| Formula | Space group | System | Theory | Remark | Result |
|---|---|---|---|---|---|
| Pca2₁ HfO2 with 6.25% Gd on cation sites, compensated by vacancies on 1.56% of O sites | - | (001) film at -2% biaxial strain, one quasi-random Hf30Gd2O63 cell, lowest unconstrained path found for polarization reversal in 32 formula units | r2SCAN+rVV10 | not checked against measurements; the path passes a structure below both polar states | polarisation switching barrier 30.0 meV per formula unit |
| rutile SnO2 | No. 136 | Ca_{Sn}, net spin 3 μB at charge +1 and 2 μB at charge 0 | HSE06 | the spin is unsure | generalized coordinate change ΔQ, charge states +1/0 2.99 amu^½ Å; maximum atomic displacement between charge states +1 and 0 0.16 Å |